Task: estimate the r2SCAN meta-GGA result for CaAuIn (space group P-62m).
Answer: heat of formation -0.8 eV per atom